DFT results

TlAlF$_{6}$ (space group #163)
functional: PBE0
calculated VBM–CBM gap: 6.10 eV

Bi$_{2}$InTe$_{3}$Cl$_{3}$ (space group #8)
functional: HSE
calculated VBM–CBM gap: 2.43 eV

RbNp$_{2}$O$_{6}$ (space group #11)
functional: r²SCAN
calculated VBM–CBM gap: 1.24 eV

LiHf$_{2}$AsS$_{3}$ (space group #11)
functional: HSE
calculated VBM–CBM gap: 0.71 eV

Na$_{2}$AgBr$_{3}$ (space group #129)
functional: HSE
calculated VBM–CBM gap: 2.78 eV

lithium beryllium phosphate (space group #33)
functional: GW (G₀W₀@r2SCAN)
calculated VBM–CBM gap: 10.30 eV

Na3MnI2Cl3 (space group P2/m)
functional: r2SCAN+U
calculated VBM–CBM gap: 2.79 eV

RbKTe (space group P63/mmc)
functional: HSE
calculated VBM–CBM gap: 2.43 eV

Mg8O7F2 (space group P-1)
functional: r2SCAN+rVV10
calculated VBM–CBM gap: 5.21 eV

Lu$_{2}$Zr$_{3}$O$_{9}$ (space group #1)
functional: HSE
calculated VBM–CBM gap: 5.65 eV

Cs$_{2}$BaSrBi$_{2}$ (space group #31)
functional: HSE06 with spin-orbit coupling
calculated VBM–CBM gap: 1.05 eV

Sr$_{2}$MnO$_{3}$Cl (space group #129)
functional: r2SCAN+U
calculated VBM–CBM gap: 0.00 eV

BiCdO$_{2}$Cl (space group #11)
functional: HSE
calculated VBM–CBM gap: 3.99 eV

Mg$_{2}$Hf$_{5}$O$_{12}$ (space group #2)
functional: GGA-PBE
calculated VBM–CBM gap: 4.60 eV

RbDyZnTe3 (space group Cmcm)
functional: r²SCAN
remark: 4f levels left out
calculated VBM–CBM gap: 1.76 eV

Cs$_{2}$NaInI$_{6}$ (space group #225)
functional: HSE
calculated VBM–CBM gap: 1.57 eV

K$_{2}$MgF$_{4}$ (space group #139)
functional: an optimally tuned hybrid
calculated VBM–CBM gap: 12.44 eV

KCu$_{4}$Te$_{3}$S (space group #166)
functional: r²SCAN
calculated VBM–CBM gap: 0.00 eV

Pt$_{3}$Sb$_{2}$Se$_{2}$ (space group #12)
functional: r²SCAN
calculated VBM–CBM gap: 0.00 eV

Cu$_{3}$O$_{4}$ (space group #65)
functional: r2SCAN+rVV10
calculated VBM–CBM gap: 0.00 eV

Ba3P4 (space group Fdd2)
functional: r²SCAN
calculated VBM–CBM gap: 0.69 eV

LaMnGe3 (space group I4mm)
functional: r²SCAN
calculated VBM–CBM gap: 0.00 eV

CsKGeF$_{6}$ (space group #186)
functional: r²SCAN
calculated VBM–CBM gap: 7.34 eV

CsLu$_{2}$F$_{7}$ (space group #65)
functional: r²SCAN
calculated VBM–CBM gap: 6.89 eV